| crystal | system | theory | remark | result |
|---|---|---|---|---|
| clean (001) surface of C54-TiSi$_{2}$ | reaction Ru(tmm)(CO)3 → Ru(tmm)(CO)2* + CO* (Ru(tmm)(CO)3 = tricarbonyl(trimethylenemethane)ruthenium) at a full inhibitor layer of butanethiol (bound by BuSH → C4H9S* + H*; 5.1 per nm²), less one molecule per cell,, 1.57 nm² supercell | r²SCAN+rVV10 | not checked against measurements; the slab has a lower form | E(adsorbed products) − E(separated reactants) 0.32 eV |
| reaction Ni(EtCp)2* → Ni(EtCp)* + (EtCp)* on Ni/Si-terminated NiSi(111) | - | optB88-vdW//rev-vdW-DF2 | this method puts whole depositions too far uphill | reaction energy relative to isolated adsorbed species, without coadsorbate interactions -2.74 eV |
| a-Al$_{2}$O$_{3}$ with a surface OH coverage of 7.2 per nm² | reaction [C2H3O2]* + MoOF4 → F* + [C2H3O2]MoOF3* at a full inhibitor layer of acetic acid (bound by AcOH + OH* → C2H3O2* + H2O; 5.4 per nm²), less one molecule per cell,, 1.11 nm² supercell | r²SCAN+rVV10 | not checked against measurements; in the adsorbed product the ligand only bridges to the surface; one patch of a glass that a learned potential made; the reference layer relaxed to a lower form; the slab has a lower form | E(adsorbed products) − E(separated reactants) -0.84 eV |
| non-crystalline SiBCN with 8 atom % H (represented by Si$_{28}$B$_{24}$N$_{54}$C$_{8}$H$_{10}$) | reaction B-C + HF → B-F + H-C of one molecule with one B-C bond, one 1.55 Å bond picked for low TS energy, with 2 N and 1 C on the attacked B and 3 B and 1 Si on the leaving C, whose other bonds make 93°, 99° and 105° with the reacting bond | PBE0-D3(BJ) on r²SCAN+rVV10 geometries | the same calculation in r2SCAN+rVV10 missed its lab check on reaction energies; the glass is a bond-switching model; this glass's gap and easiest reactions may be those of defects | Δ$_{r}$E relative to the infinitely separated molecule and glass, negative if exoergic -0.44 eV |
| H loss from cyclo[C(CH$_{2}$CH$_{3}$)CH$_{2}$CH$_{2}$CHCHCH]* to the surface, giving cyclo[C(CH$_{2}$CH$_{3}$)CH$_{2}$CHCHCHCH]* + H*, on Mo(111) | - | RPBE//rev-vdW-DF2 | not checked against measurements | reaction energy relative to isolated adsorbed species, without coadsorbate interactions -0.17 eV |
| the reaction TaI5* + SiH3* → TaI4* + SiH3I* on Si-terminated TaSi2(10-12) | - | RPBE//rev-vdW-DF2 | this method puts whole depositions too far uphill | reaction energy relative to isolated adsorbed species, without coadsorbate interactions -0.11 eV |
| dissociation of adsorbed CH$_{3}$C to adsorbed CH$_{3}$ and C on the Si termination of IrSi(011) (cell with b < a < c) | - | r²SCAN+rVV10//rev-vdW-DF2 | not checked against measurements | reaction energy relative to isolated adsorbed species, without coadsorbate interactions 0.23 eV |
| the reaction IrF6* + Al* → IrF5* + AlF* on Ir(111) | - | RPBE//rev-vdW-DF2 | this method puts whole depositions too far uphill | reaction energy relative to isolated adsorbed species, without coadsorbate interactions -2.83 eV |
| H-covered Si(001)-2×1, strained by −3.0% in its plane | reaction Ge (second layer) + Si (top layer) → Ge (top layer) + Si (second layer) (direct exchange between the top two layers; the two bonded atoms swap places directly, with no adatom or vacancy to help), 2.22 nm² cell | RPBE//r²SCAN+rVV10 | not checked against measurements | reaction energy, E(products) − E(reactants) 0.06 eV |
| the reaction Ru(cyclo[CH2CHCHCHCHCH])* → Ru* + cyclo[CH2CHCHCHCHCH]* on Al-terminated RuAl(100) | - | rev-vdW-DF2 | this method puts whole depositions too far uphill | reaction energy relative to isolated adsorbed species, without coadsorbate interactions 0.80 eV |
| loss of the cyclic CCHCHCHCH ligand from adsorbed Rh(cyclo-CCHCHCHCH) to the Rh(211) surface, leaving Rh* | - | RPBE//rev-vdW-DF2 | this method puts whole depositions too far uphill | reaction energy relative to isolated adsorbed species, without coadsorbate interactions 0.33 eV |
| the reaction chain-C6* → 2 CCC* on Si-terminated CoSi2(111) | chain-C6: a chain of bare carbon atoms | optB88-vdW//rev-vdW-DF2 | not checked against measurements; the surface itself rearranges | reaction energy relative to isolated adsorbed species, without coadsorbate interactions 1.23 eV |
| dissociation of adsorbed SiH$_{3}$N(CH$_{3}$)$_{2}$ into adsorbed SiH$_{2}$N(CH$_{3}$)$_{2}$ and an adsorbed H atom on Si-terminated PtSi(011) (axes b < a < c) | - | RPBE//rev-vdW-DF2 | not checked against measurements | reaction energy relative to isolated adsorbed species, without coadsorbate interactions -1.04 eV |
| uncovered Ru(10-10) surface | etch step Cl2(g) → 2 Cl (each on 2 Ru) (Cl2 breaking its Cl-Cl bond), 0.92 nm² surface cell | r²SCAN+rVV10 | not checked against measurements; its electronic state is in doubt; r2SCAN+rVV10's magnetism here may be an artefact | reaction energy referenced to the separated reactants -5.72 eV |
| CNC* → CN* + C* on Ni(111) | - | RPBE//rev-vdW-DF2 | not checked against measurements | reaction energy relative to isolated adsorbed species, without coadsorbate interactions -0.32 eV |
| amorphous MoO$_{3}$ with 4.1 × 10¹⁴ OH/cm² (model of Mo native oxide) | reaction O-H* + Ru(tmm)(CO)3 → O-Ru(CO)3(tmm·H)* (Ru(tmm)(CO)3 = tricarbonyl(trimethylenemethane)ruthenium) at a full inhibitor layer of (dimethylamino)trimethylsilane (bound by SiMe3(NMe2) + H* → SiC3H9* + C2H7N; 2.7 per nm²), less one molecule per cell,, 1.46 nm² supercell | r²SCAN+rVV10 | not checked against measurements; one patch of a glass that a learned potential made | E(adsorbed products) − E(separated reactants) -0.99 eV |